Relaxed structures from a DFT study of the reaction Si-O + NH3 → Si-NH2 + H-O of one molecule with one Si-O bond in amorphous HfSiO4

They can include metastable forms, forms that only their symmetry keeps from distorting, and reference structures, such as a clean host or a free molecule. Many lattices were held, and may come from another functional. Learned potentials proposed many of the starting structures, and made any amorphous part.

A cell of the film with the gas or its products, at a minimum along the reaction's path (3 H, 18 Hf, 1 N, 72 O and 18 Si atoms), relaxed in r2SCAN+rVV10:
112
Lattice="11.5174 -0.1137 0.3405 -0.1137 11.4599 0.1998 0.3405 0.1998 11.2879" pbc="T T T"
O 4.468 -0.007 1.029
O 0.659 8.358 1.019
Hf 1.186 1.499 1.321
O 8.536 2.184 1.327
O 8.225 11.2 1.251
O 0.949 3.468 1.389
O 11.098 0.315 1.464
Si 8.473 3.851 1.513
Si 10.678 7.694 1.546
O 9.599 8.911 1.454
O 7.467 6.932 1.941
O 9.981 4.211 1.955
O 3.364 9.206 2.074
O 2.493 6.218 2.174
Hf 7.656 9.145 2.176
Si 4.401 10.367 2.432
Hf 1.893 8.091 2.515
O 5.853 9.74 2.587
Hf 9.594 0.513 2.703
Si 11.273 3.645 2.763
O 7.466 4.112 2.764
O 2.106 0.965 2.92
O 10.614 6.966 2.982
O 4.968 6.22 3.235
O 10.969 2.166 3.436
Si 3.41 5.856 3.441
Hf 6.878 6.166 3.713
O 8.16 10.646 3.725
O 0.987 9.325 3.766
O 4.067 11.085 3.863
O 11.464 4.716 3.955
O 7.736 8.12 4.046
Si 2.978 0.586 4.204
O 8.677 1.631 4.201
O 3.012 4.521 4.214
Si 10.411 5.942 4.237
O 8.855 5.481 4.388
O 2.873 7.17 4.411
O 10.81 11.249 4.637
Hf 7.878 3.512 4.809
O 6.27 4.655 4.919
Si 0.452 10.309 4.879
Hf 7.284 0.185 5.035
O 3.618 1.832 4.97
O 6.532 2.053 5.359
O 1.766 11.242 5.433
Hf 10.571 1.514 5.614
O 10.923 6.655 5.555
Si 7.534 8.295 5.649
O 0.866 2.296 5.802
O 3.928 9.062 5.828
O 9.756 3.41 5.859
Hf 2.511 3.574 5.881
O 6.672 6.954 5.881
Si 3.184 7.624 5.941
O 6.522 9.57 5.972
O 8.694 0.168 6.326
O 5.215 11.459 6.369
O 8.805 8.576 6.541
O 11.354 9.341 6.456
O 4.483 3.908 6.607
Hf 4.983 1.958 6.748
Si 5.03 9.885 6.666
O 1.786 7.667 6.755
O 7.751 4.298 6.893
Hf 5.842 5.342 6.851
O 4.071 6.595 6.851
O 1.806 4.923 7.053
O 11.068 0.257 7.165
Si 9.305 4.084 7.319
Hf 11.307 7.35 7.326
Hf 1.473 0.831 7.435
O 3.053 1.991 7.407
Hf 9.639 10.156 7.554
O 9.947 5.445 7.929
O 6.26 2.298 8.228
O 4.765 9.661 8.228
O 9.697 2.811 8.261
Hf 2.436 6.256 8.438
O 2.244 10.635 8.355
O 10.445 8.558 8.684
O 0.545 1.868 8.837
O 6.025 5.463 8.816
O 0.457 6.523 8.812
Si 3.318 9.611 9.071
O 2.887 8.083 9.16
O 8.77 10.39 9.296
Si 10.665 2.453 9.547
H 0.39 10.405 9.508
O 3.518 5.165 9.655
O 4.838 0.985 9.815
Si 5.966 2.139 9.799
O 8.675 7.046 9.878
Hf 10.287 5.722 10.036
Si 5.068 5.037 10.074
O 10.824 3.847 10.345
O 9.832 1.36 10.407
O 5.434 3.499 10.49
Hf 9.434 8.98 10.451
O 3.608 10.176 10.563
O 7.219 1.603 10.672
N 11.398 10.144 10.72
Si 3.97 0.209 10.923
H 0.553 9.77 10.989
O 2.592 1.004 11.143
H 11.245 11.05 11.18
O 5.519 6.037 11.27
Hf 7.331 6.764 11.345
Si 8.58 1.254 11.399
O 7.613 8.831 11.448
O 8.469 4.947 11.486
O 10.643 7.027 11.532

A cell of the film after the reaction (3 H, 18 Hf, 1 N, 72 O and 18 Si atoms), relaxed in r2SCAN+rVV10:
112
Lattice="11.5174 -0.1137 0.3405 -0.1137 11.4599 0.1998 0.3405 0.1998 11.2879" pbc="T T T"
H 1.405 8.911 0.202
O 0.908 8.359 0.833
O 8.233 11.193 1.2
Hf 1.163 1.508 1.317
O 8.536 2.179 1.327
O 0.959 3.472 1.325
Si 10.708 8.154 1.277
O 4.176 11.337 1.269
O 11.069 0.329 1.435
Si 8.495 3.843 1.514
O 10.009 4.22 1.893
O 7.464 6.948 1.934
O 9.645 9.046 2.141
O 2.538 6.144 2.199
O 3.197 9.063 2.182
Hf 7.617 9.169 2.169
Si 4.268 10.222 2.45
O 5.741 9.632 2.484
Hf 9.579 0.454 2.702
Si 11.299 3.672 2.713
O 11.082 7.079 2.719
Hf 1.729 7.899 2.678
O 7.521 4.118 2.787
O 2.117 0.994 2.907
O 5.022 6.228 3.241
O 11.002 2.193 3.408
Si 3.487 5.826 3.446
Hf 6.939 6.224 3.721
O 0.968 9.403 3.719
O 7.979 10.729 3.699
O 11.516 4.786 3.852
O 4.021 11.015 3.871
Si 10.559 6.123 4.003
O 7.526 8.207 4.06
Si 2.989 0.591 4.186
O 8.698 1.661 4.171
O 3.086 4.498 4.227
O 8.988 5.716 4.204
O 2.904 7.133 4.437
O 10.78 11.271 4.632
Hf 7.901 3.532 4.786
O 6.336 4.717 4.934
Si 0.466 10.363 4.857
O 3.643 1.831 4.955
Hf 7.266 0.236 5.052
O 11.124 6.812 5.341
O 6.55 2.113 5.367
O 1.761 11.292 5.425
Hf 10.58 1.584 5.572
Si 7.526 8.336 5.671
O 0.873 2.345 5.789
O 9.795 3.512 5.761
Hf 2.526 3.583 5.883
O 3.999 9.04 5.851
O 6.75 6.974 6.002
Si 3.23 7.616 5.96
O 6.577 9.608 6.145
O 8.736 0.251 6.277
O 8.924 8.621 6.342
O 5.205 11.478 6.356
O 11.429 9.382 6.451
O 4.508 3.924 6.6
Hf 4.974 1.976 6.739
O 1.819 7.68 6.749
Si 5.04 9.914 6.719
O 7.804 4.331 6.89
Hf 5.883 5.347 6.881
O 4.1 6.592 6.887
O 1.796 4.949 7.034
O 11.078 0.312 7.125
Si 9.379 4.165 7.241
Hf 11.328 7.36 7.211
O 3.051 2.006 7.399
Hf 9.671 10.2 7.412
Hf 1.444 0.864 7.454
O 10.031 5.54 7.815
O 9.79 2.877 8.15
O 6.211 2.239 8.263
O 4.698 9.734 8.275
O 2.163 10.64 8.348
Hf 2.426 6.256 8.436
O 10.394 8.54 8.57
O 0.537 1.921 8.85
O 5.998 5.373 8.85
O 0.458 6.588 8.816
Si 3.229 9.627 9.061
O 8.619 10.388 9.057
O 2.843 8.091 9.167
Si 10.654 2.521 9.51
O 3.483 5.181 9.683
Si 5.902 2.069 9.831
O 8.552 6.96 9.766
O 4.826 0.861 9.854
Hf 10.288 5.832 10.013
Si 5.025 4.975 10.102
Hf 9.211 8.94 10.185
H 0.212 9.779 10.155
O 9.76 1.447 10.333
O 10.781 3.939 10.278
O 5.307 3.415 10.502
O 3.386 10.144 10.602
O 7.163 1.595 10.725
Si 3.866 0.174 10.944
O 2.535 1.053 11.096
N 10.979 9.701 11.193
O 5.519 5.956 11.303
Si 8.566 1.274 11.388
Hf 7.323 6.693 11.366
O 7.632 8.797 11.434
O 8.447 4.933 11.498
O 10.44 7.238 11.508
H 10.993 10.64 11.615

A cell of the film with the gas or its products, at a minimum along the reaction's path (3 H, 18 Hf, 1 N, 72 O and 18 Si atoms), relaxed in r2SCAN+rVV10:
112
Lattice="11.5174 -0.1137 0.3405 -0.1137 11.4599 0.1998 0.3405 0.1998 11.2879" pbc="T T T"
O 0.666 8.341 0.908
O 9.603 8.973 1.172
O 8.195 11.213 1.181
O 4.303 11.405 1.199
Hf 1.191 1.543 1.313
O 8.571 2.19 1.275
O 0.954 3.518 1.348
O 11.126 0.329 1.426
Si 10.674 7.737 1.389
Si 8.473 3.854 1.46
O 9.972 4.251 1.889
O 7.466 6.94 1.875
O 3.398 9.128 2.039
Hf 7.677 9.163 2.119
O 2.458 6.199 2.15
Hf 1.868 8.079 2.436
Si 4.398 10.321 2.396
O 5.88 9.736 2.51
Hf 9.603 0.537 2.614
Si 11.27 3.707 2.704
O 7.456 4.103 2.703
O 10.488 7.032 2.837
O 2.126 0.963 2.899
O 4.967 6.204 3.142
O 10.981 2.223 3.381
Si 3.411 5.858 3.401
O 8.232 10.611 3.622
Hf 6.877 6.162 3.653
O 0.956 9.298 3.705
O 4.064 11.018 3.84
O 11.442 4.815 3.867
O 7.834 8.089 3.954
O 8.681 1.636 4.121
Si 10.359 6.02 4.127
Si 2.984 0.537 4.181
O 3.029 4.529 4.204
O 8.835 5.477 4.325
O 2.909 7.191 4.356
O 10.834 11.274 4.563
Hf 7.839 3.483 4.752
O 6.234 4.649 4.839
Si 0.445 10.312 4.808
Hf 7.284 0.148 4.95
O 3.656 1.759 4.962
O 6.52 2.037 5.31
O 10.868 6.768 5.436
O 1.764 11.195 5.396
Hf 10.588 1.541 5.511
Si 7.534 8.321 5.534
O 0.871 2.304 5.722
O 6.521 9.591 5.698
O 9.72 3.398 5.829
O 6.666 6.966 5.791
Hf 2.542 3.533 5.852
Si 3.214 7.626 5.892
O 4.085 8.972 5.872
O 8.69 0.133 6.243
O 11.303 9.376 6.396
O 5.468 11.421 6.444
O 4.497 3.837 6.593
O 8.726 8.581 6.566
Hf 4.98 1.859 6.749
O 1.772 7.671 6.652
O 7.71 4.329 6.824
Hf 5.811 5.315 6.763
O 4.041 6.544 6.807
Si 5.086 9.86 6.81
O 1.825 4.881 7.024
O 10.999 0.33 7.118
Hf 11.283 7.406 7.229
Si 9.259 4.125 7.251
O 3.044 1.885 7.383
Hf 1.363 0.853 7.479
Hf 9.628 10.191 7.52
O 9.918 5.507 7.809
H 6.804 8.262 7.983
O 4.03 10.323 8.004
O 6.269 2.292 8.201
N 5.99 8.853 8.187
O 9.587 2.927 8.291
Hf 2.407 6.277 8.356
H 5.265 8.263 8.628
O 1.563 10.589 8.612
O 5.957 5.516 8.749
O 0.428 6.54 8.706
O 10.446 8.584 8.683
O 0.503 2.049 8.758
H 6.297 9.524 8.907
O 2.916 8.153 9.027
Si 2.902 9.764 9.048
O 8.68 10.35 9.249
Si 10.604 2.533 9.521
O 3.455 5.207 9.611
O 4.888 0.937 9.809
Si 5.953 2.148 9.764
O 8.556 7.03 9.777
Hf 10.255 5.742 9.907
Si 5.005 5.047 10.002
O 9.815 1.377 10.334
O 10.777 3.91 10.35
O 5.366 3.51 10.407
Hf 9.295 8.881 10.38
O 3.378 10.259 10.533
O 7.212 1.681 10.664
Si 3.918 0.25 10.896
O 2.648 1.204 11.116
O 5.452 6.031 11.219
Si 8.578 1.273 11.343
Hf 7.273 6.696 11.322
O 8.422 4.933 11.431
O 10.584 7.063 11.383
O 7.51 8.79 11.354

A cell of the film with the gas or its products, at a minimum along the reaction's path (3 H, 18 Hf, 1 N, 72 O and 18 Si atoms), relaxed in r2SCAN+rVV10:
112
Lattice="11.5174 -0.1137 0.3405 -0.1137 11.4599 0.1998 0.3405 0.1998 11.2879" pbc="T T T"
O 0.732 8.385 0.887
Hf 1.255 1.591 1.122
O 4.334 11.387 1.092
O 8.563 2.284 1.199
O 9.683 9.047 1.219
O 8.251 11.305 1.189
O 11.166 0.414 1.344
O 0.964 3.545 1.267
Si 8.497 3.949 1.374
Si 10.734 7.792 1.377
O 10.006 4.309 1.822
O 7.382 7.032 1.819
O 3.54 9.077 1.939
O 2.521 6.258 2.059
Hf 7.725 9.224 2.115
Si 4.437 10.353 2.331
Hf 1.936 8.133 2.402
Hf 9.668 0.594 2.578
Si 11.29 3.735 2.64
O 7.493 4.198 2.635
O 5.944 9.883 2.571
O 2.098 1.047 2.763
O 10.544 7.082 2.823
O 4.971 6.293 3.17
O 10.961 2.28 3.345
Si 3.42 5.891 3.341
Hf 6.895 6.218 3.611
O 1.025 9.389 3.64
O 8.295 10.663 3.63
O 3.97 11.051 3.719
O 11.488 4.845 3.799
O 7.78 8.156 3.994
Si 2.95 0.626 4.05
O 8.708 1.658 4.101
O 3.028 4.55 4.103
Si 10.41 6.047 4.095
O 8.868 5.538 4.271
O 2.839 7.184 4.312
O 10.847 11.326 4.516
Hf 7.885 3.551 4.675
O 3.638 1.862 4.795
O 6.281 4.696 4.807
Si 0.464 10.364 4.759
Hf 7.331 0.185 4.89
O 6.543 2.058 5.156
O 1.763 11.305 5.308
O 10.914 6.75 5.428
Hf 10.585 1.584 5.492
Si 7.591 8.298 5.613
O 0.881 2.345 5.681
O 9.756 3.476 5.75
O 3.944 9.041 5.715
Hf 2.548 3.575 5.76
O 6.726 6.957 5.83
Si 3.168 7.62 5.846
O 6.561 9.559 5.939
O 5.223 11.447 6.147
O 8.686 0.171 6.231
O 11.357 9.413 6.347
O 4.521 3.896 6.504
O 8.853 8.577 6.534
Si 5.031 9.897 6.542
Hf 5.014 1.939 6.55
O 1.76 7.656 6.648
O 4.06 6.59 6.748
O 7.72 4.28 6.788
Hf 5.845 5.354 6.769
O 1.843 4.879 6.981
O 11.051 0.342 7.065
O 3.094 1.95 7.247
Si 9.282 4.126 7.211
Hf 11.266 7.437 7.224
Hf 1.45 0.88 7.345
Hf 9.663 10.232 7.514
O 9.852 5.52 7.83
O 6.332 2.112 8.023
O 4.678 9.755 8.104
O 9.713 2.873 8.155
O 2.128 10.636 8.207
Hf 2.385 6.24 8.342
O 0.578 1.978 8.731
O 0.404 6.531 8.668
O 10.519 8.666 8.672
O 5.991 5.428 8.755
Si 3.199 9.652 8.924
O 2.882 8.093 9.01
O 8.822 10.461 9.267
Si 10.684 2.527 9.445
O 4.994 0.721 9.647
Si 5.997 1.983 9.585
O 3.52 5.268 9.625
O 8.553 7.15 9.8
Hf 10.197 5.773 9.93
Si 5.051 4.878 9.995
H 4.641 7.672 9.994
H 5.704 8.935 10.037
O 5.218 3.272 10.144
O 10.826 3.932 10.231
O 9.863 1.429 10.3
Hf 9.361 8.959 10.403
O 3.436 10.185 10.445
N 5.404 8.094 10.533
O 7.254 1.666 10.553
Si 3.978 0.193 10.773
O 2.723 1.173 10.947
Hf 7.143 6.837 11.236
Si 8.615 1.331 11.296
O 8.515 5.048 11.345
O 5.64 5.553 11.339
O 10.637 7.154 11.349
H 4.94 8.441 11.383
O 7.638 8.991 11.419

A cell of the film after the reaction (3 H, 18 Hf, 1 N, 72 O and 18 Si atoms), relaxed in r2SCAN+rVV10:
112
Lattice="11.5174 -0.1137 0.3405 -0.1137 11.4599 0.1998 0.3405 0.1998 11.2879" pbc="T T T"
O 0.669 8.34 0.891
O 9.603 8.943 1.161
O 8.209 11.181 1.165
O 4.288 11.417 1.246
Hf 1.178 1.551 1.324
O 8.54 2.158 1.269
O 0.962 3.525 1.341
O 11.135 0.31 1.41
Si 8.464 3.823 1.445
Si 10.683 7.714 1.367
O 7.463 6.903 1.837
O 9.964 4.211 1.881
O 3.402 9.127 2.028
Hf 7.676 9.131 2.089
O 2.438 6.225 2.222
Hf 1.856 8.103 2.434
Si 4.405 10.304 2.421
O 5.886 9.725 2.502
Hf 9.605 0.51 2.599
Si 11.271 3.693 2.693
O 7.455 4.082 2.694
O 10.509 6.995 2.808
O 2.134 0.91 2.873
O 4.985 6.205 3.12
O 11.013 2.195 3.356
Si 3.434 5.922 3.449
Hf 6.891 6.131 3.628
O 8.235 10.589 3.605
O 0.945 9.293 3.714
O 11.443 4.786 3.865
O 7.873 8.056 3.903
O 4.067 10.979 3.871
O 8.714 1.612 4.121
Si 10.369 6 4.11
Si 2.982 0.515 4.17
O 3.036 4.607 4.266
O 8.85 5.445 4.308
O 3.022 7.298 4.384
O 10.83 11.255 4.554
Hf 7.849 3.469 4.734
O 6.241 4.627 4.838
Si 0.439 10.305 4.819
Hf 7.29 0.101 4.938
O 3.652 1.767 4.907
O 6.509 1.989 5.202
O 10.882 6.764 5.405
O 1.758 11.199 5.394
Hf 10.589 1.525 5.493
Si 7.558 8.302 5.482
O 6.507 9.553 5.591
O 0.884 2.297 5.713
O 6.7 6.935 5.721
O 9.727 3.377 5.819
Hf 2.554 3.537 5.854
Si 3.244 7.68 5.952
O 4.014 9.078 6.115
O 8.681 0.111 6.242
O 11.322 9.371 6.418
O 8.752 8.594 6.497
O 5.489 11.373 6.537
Hf 5.015 1.868 6.631
O 4.511 3.841 6.593
O 1.773 7.635 6.656
O 7.705 4.284 6.806
Hf 5.819 5.343 6.764
O 4.044 6.539 6.82
Si 5.281 9.767 6.905
O 11.001 0.319 7.091
O 1.817 4.832 7.06
Si 9.257 4.104 7.238
Hf 11.282 7.38 7.213
O 3.093 1.817 7.344
Hf 1.364 0.868 7.436
Hf 9.631 10.179 7.525
O 9.913 5.493 7.776
H 7.074 8.444 7.935
N 6.173 8.885 8.06
O 6.239 2.153 8.171
O 9.59 2.921 8.292
O 4.187 10.316 8.301
Hf 2.411 6.247 8.354
O 1.616 10.589 8.544
O 0.513 2.041 8.739
O 5.978 5.348 8.748
O 0.428 6.512 8.683
O 10.397 8.512 8.653
H 4.612 11.037 8.84
H 5.877 8.859 9.026
O 2.827 8.141 9.075
Si 2.826 9.719 9.169
O 8.857 10.424 9.319
Si 10.619 2.534 9.515
O 3.457 5.167 9.601
Si 5.938 2.031 9.731
O 4.903 0.756 9.809
O 8.543 6.986 9.768
Hf 10.252 5.732 9.879
Si 4.998 4.925 9.988
O 9.833 1.395 10.346
O 10.804 3.911 10.337
O 5.275 3.356 10.369
Hf 9.287 8.853 10.377
O 7.205 1.606 10.635
O 3.221 10.27 10.652
Si 3.876 0.246 10.971
O 2.685 1.295 11.124
O 5.469 5.877 11.22
Si 8.582 1.238 11.326
Hf 7.252 6.65 11.29
O 7.5 8.762 11.335
O 8.42 4.897 11.415
O 10.6 7.052 11.354

A cell of the film with the gas or its products, at a minimum along the reaction's path (3 H, 18 Hf, 1 N, 72 O and 18 Si atoms), relaxed in r2SCAN+rVV10:
112
Lattice="11.2157 -0.1662 -0.1465 -0.1664 11.2739 -0.4924 -0.1392 -0.4889 11.7162" pbc="T T T"
O 2.494 9.575 -0.388
O 3.54 2.67 -0.146
O 0.021 6.472 -0.115
O 7.036 9.021 -0.109
Si 8.092 10.324 -0.107
Si 9.202 3.08 0.011
O 8.525 6.782 -0.013
Si 2.046 2.049 0.17
O 1.112 3.355 0.177
O 5.741 5.096 0.348
O 7.668 3.525 0.403
Hf 6.067 7.258 0.382
O 9.591 10.231 0.456
Hf 0.191 4.847 0.978
O 7.522 0.279 1.084
O 4.617 8.243 1.108
O 0.939 8.448 1.102
O 9.954 2.93 1.464
O 1.9 1.391 1.629
Si 8.739 6.778 1.589
Hf 2.878 9.209 1.576
Hf 10.778 9.472 1.803
Hf 5.754 0.642 1.863
O 3.731 11.101 1.855
O 5.738 2.561 1.983
O 1.637 5.636 2.055
O 9.775 5.59 2.128
O 7.195 6.427 2.059
Hf 6.408 4.375 2.321
O 9.364 8.084 2.251
O 1.369 10.598 2.411
H 3.642 3.052 2.555
Si 2.609 0.716 2.966
O 2.719 7.953 3.107
N 3.295 2.492 3.335
Si 1.887 6.617 3.312
Hf 9.914 2.494 3.516
O 4.931 4.786 3.485
H 2.481 2.977 3.732
O 7.8 3.995 3.744
Si 10.365 5.684 3.73
O 10.366 9.931 3.727
O 6.156 0.223 3.766
O 0.347 7.006 3.831
O 10.925 4.208 3.88
O 0.152 1.513 3.967
O 8.543 1.211 4.065
H 4.003 2.48 4.074
O 2.61 5.72 4.453
O 2.703 0.565 4.614
O 9.373 6.406 4.73
Si 7.16 0.87 4.835
Si 4.143 5.359 4.777
Hf 10.133 8.31 4.969
Hf 0.909 0.028 5.163
O 5.003 6.664 5.177
O 8.268 8.853 5.219
Si 7.526 3.66 5.342
O 1.029 9.324 5.288
O 6.61 2.323 5.396
O 9.079 3.343 5.829
O 5.644 9.151 5.837
O 4.01 4.247 5.953
Si 7.185 9.666 6.06
O 7.377 -0.045 6.16
O 6.916 4.761 6.335
Si 4.961 7.784 6.315
O 0.721 6.725 6.675
O 0.862 0.915 6.883
O 3.46 7.865 6.915
Hf 1.501 8.583 7.027
O 10.474 8.64 6.962
Si 9.702 3.564 7.344
O 0.045 4.147 7.262
Si 3.597 4.164 7.523
O 5.829 7.247 7.622
Si 0.787 5.521 7.727
O 7.536 9.394 7.65
O 3.053 2.747 7.94
O 2.436 5.308 7.92
O 1.94 10.372 7.94
O 9.35 2.19 8.128
O 8.988 4.817 8.139
Hf 6.871 5.486 8.182
O 4.787 4.924 8.37
Hf 1.895 1.201 8.52
Hf 9.485 9.153 8.605
O 10.245 -0.273 8.983
O 8.078 7.076 8.995
O 2.028 8.113 9.024
Hf 3.768 6.824 9.057
O 0.217 5.922 9.185
Si 10.135 1.312 9.268
Hf 6.54 8.494 9.348
O 4.572 8.89 9.298
O 3.9 0.648 9.361
O 0.386 2.132 9.404
Hf 2.954 10.079 9.696
O 7.168 4.422 9.861
O 10.427 7.939 9.915
Hf 9.56 5.823 10.011
O 7.994 9.87 9.974
O 5.645 6.711 10.096
O 5.692 2.341 10.413
Si 4.488 1.314 10.718
O 9.266 1.393 10.683
O 2.824 6.325 10.656
O 1.757 0.387 10.753
Hf 1.108 7.404 10.785
Si 6.416 3.633 11.022
O 9.7 3.913 11.037
O 4.786 -0.044 11.585

A cell of the film after the reaction (3 H, 18 Hf, 1 N, 72 O and 18 Si atoms), relaxed in r2SCAN+rVV10:
112
Lattice="11.2157 -0.1662 -0.1465 -0.1664 11.2739 -0.4924 -0.1392 -0.4889 11.7162" pbc="T T T"
O 2.516 9.626 -0.297
O 1.149 3.647 -0.174
O 7.013 9.136 -0.164
Si 8.05 10.443 -0.18
Si 2.207 2.457 -0.071
Si 9.244 3.128 -0.027
O -0.045 6.621 -0.026
O 8.48 6.885 0
O 5.8 5.168 0.307
O 7.704 3.534 0.356
Hf 6.093 7.36 0.371
O 9.553 10.316 0.35
Hf 0.174 4.908 0.923
O 7.513 0.403 1.034
O 4.685 8.402 1.143
O 1.006 8.54 1.234
O 10.04 2.998 1.419
O 2.295 2.196 1.54
Si 8.717 6.867 1.605
Hf 2.953 9.255 1.732
Hf 10.754 9.568 1.685
Hf 5.731 0.802 1.766
O 5.668 2.699 1.883
O 1.185 11.097 2
O 3.834 0.02 2.054
O 1.594 5.504 2.102
O 9.741 5.672 2.137
O 7.165 6.533 2.073
O 9.352 8.198 2.219
Hf 6.319 4.482 2.329
Si 2.548 0.934 2.465
O 2.862 7.699 3
Si 1.882 6.504 3.326
Hf 9.921 2.527 3.527
O 4.839 4.819 3.495
O 10.583 9.988 3.617
O 6.017 0.404 3.712
O 7.729 4.106 3.739
Si 10.336 5.758 3.732
O 2.803 10.124 3.729
O 0.373 7.024 3.823
O 10.829 4.269 3.937
O 8.457 1.302 4.002
N 2.812 1.477 4.091
O 0.115 1.552 4.104
H 2.512 2.421 4.326
H 2.86 9.336 4.289
H 3.749 1.293 4.455
O 2.519 5.65 4.545
O 9.37 6.548 4.714
Si 7.07 0.987 4.784
Si 4.078 5.351 4.812
Hf 1.234 -0.025 4.887
Hf 10.158 8.426 4.931
O 8.326 9.079 5.128
O 4.9 6.682 5.214
Si 7.495 3.762 5.337
O 6.571 2.432 5.4
O 0.996 9.368 5.385
O 5.653 9.15 5.734
O 9.044 3.426 5.837
O 4.032 4.26 6.007
Si 7.16 9.754 5.99
O 7.244 0.044 6.096
O 6.909 4.87 6.34
Si 4.913 7.845 6.306
O 1.44 0.871 6.584
O 0.733 6.755 6.773
O 3.422 8.02 6.913
O 10.412 8.626 6.957
Hf 1.428 8.62 7.136
Si 9.686 3.664 7.343
O 0.05 4.191 7.299
Si 3.651 4.236 7.578
O 5.783 7.34 7.624
O 7.492 9.449 7.576
Si 0.805 5.544 7.81
O 3.169 2.812 8.017
O 2.464 5.351 7.986
O 9.34 2.301 8.148
O 9.003 4.947 8.114
O 1.811 10.398 8.11
Hf 6.885 5.602 8.179
Hf 2.034 1.204 8.39
O 4.828 5.017 8.409
Hf 9.435 9.166 8.585
O 10.134 -0.246 8.85
O 8.088 7.211 8.982
Hf 3.765 6.893 9.114
O 2.035 8.135 9.101
O 3.977 0.625 9.206
Si 10.146 1.325 9.189
O 0.442 2.011 9.207
O 0.241 5.925 9.278
Hf 6.495 8.606 9.308
O 4.534 8.974 9.342
Hf 2.937 10.178 9.807
O 7.248 4.575 9.87
O 10.456 8.008 9.914
O 7.934 9.998 9.902
Hf 9.546 5.918 10.03
O 5.66 6.808 10.09
O 5.85 2.425 10.234
Si 4.58 1.453 10.472
O 9.389 1.44 10.663
O 2.856 6.388 10.74
O 1.889 0.543 10.884
Hf 1.145 7.466 10.868
Si 6.49 3.707 10.98
O 9.684 3.997 11.002
O 3.496 2.511 11.084
O 4.794 0.176 11.478

A cell of the film with the gas or its products, at a minimum along the reaction's path (3 H, 18 Hf, 1 N, 72 O and 18 Si atoms), relaxed in r2SCAN+rVV10:
112
Lattice="11.572 0.3556 0.354 0.3579 11.0321 -0.2844 0.3497 -0.2862 11.2527" pbc="T T T"
O 1.385 0.358 0.057
O 5.494 1.209 0.243
O 8.369 11.119 0.194
Hf 3.57 0.795 0.27
Si 7.055 7.271 0.421
O 5.365 7.505 0.353
O 10.603 9.499 0.369
Si 7.045 1.403 0.686
O 4.286 10.021 0.706
O 11.485 3.989 0.876
O 2.761 4.364 1.042
Si 9.698 10.729 1.038
H 6.568 9.802 1.226
O 10.403 0.909 1.482
Si 11.105 5.467 1.532
N 6.885 8.923 1.638
Hf 0.373 1.648 1.682
O 1.481 9.188 1.71
O 2.552 1.796 1.762
O 7.529 6.565 1.822
O 0.819 5.864 1.859
H 7.752 9.145 2.13
O 7.048 1.709 2.285
Si 2.254 5.271 2.265
H 6.193 8.676 2.348
O 7.798 4.082 2.417
O 9.144 10.263 2.485
O 9.914 5.599 2.574
O 5.17 3.537 2.741
Si 8.309 5.555 2.762
O 3.334 6.315 2.89
Si 6.711 3.095 3.076
Si 1.019 9.785 3.138
Hf 3.553 2.579 3.244
O 0.703 0.392 3.347
O 11.405 3.279 3.407
O 2.153 4.238 3.532
O 4.531 0.898 3.578
O 11.164 9.477 3.838
Si 9.661 10.035 4.008
O 8.096 5.836 4.347
Si 3.317 6.316 4.534
O 8.793 8.802 4.622
O 1.812 9.592 4.565
O 6.879 3.116 4.676
Hf 0.53 3.498 4.777
O 2.364 2.267 4.951
O 1.814 6.75 5.011
Si 4.721 0.503 5.128
O 4.177 7.611 5.102
O 9.249 0.349 5.155
O 6.418 10.671 5.18
O 4.109 5.178 5.448
O 3.781 10.778 5.377
O 10.872 5.35 5.745
Hf 1.477 0.518 5.864
O 4.85 1.983 5.917
O 11.452 2.271 6.149
Hf 8.793 5.39 6.078
Si 8.355 8.373 6.128
O 6.844 7.785 6.19
Hf 2.659 8.645 6.186
O 8.839 3.433 6.51
O 1.577 4.392 6.509
Hf 6.594 3.087 6.645
Hf 0.52 6.181 6.608
Si 7.147 10.845 6.627
Hf 3.293 3.266 6.654
Hf 5.283 6.727 6.678
Hf 9.616 1.482 6.778
O 9.342 7.238 6.751
O 0.651 8.277 6.836
O 7.446 1.278 6.922
O 8.313 9.779 6.948
O 6.856 5.266 7.023
O 11.368 11.073 7.06
O 2.199 10.33 7.197
O 2.526 6.814 7.433
O 4.412 8.693 7.426
O 2.349 1.724 7.455
O 4.881 3.754 7.707
O 6.037 10.8 7.788
Si 11.571 9.847 8.131
Si 5.03 9.769 8.486
O 4.854 6.369 8.634
O 9.309 1.55 8.757
O 7.255 3.236 8.77
O 11.321 6.057 8.774
O 10.35 9.038 8.818
O 0.809 10.052 9.139
Hf 1.738 0.677 9.151
O 0.478 2.155 9.292
Hf 6.157 4.883 9.268
Hf 2.829 6.513 9.31
O 3.964 10.719 9.29
Si 8.595 2.712 9.592
O 5.755 8.943 9.679
O 9.609 3.965 9.764
O 2.209 4.617 9.829
O 1.119 7.441 9.916
Hf 11.485 4.33 10.038
Hf 10.5 7.645 10.207
O 3.109 2.139 10.354
O 4.747 4.256 10.441
O 7.293 5.708 10.562
O 3.39 8.044 10.554
Si 3.287 3.699 10.713
O 8.683 7.689 10.891
Si 4.924 8.465 11.013
Hf 1.468 9.125 11.017
O 8.066 2.289 11.062
O 11.057 5.943 11.404
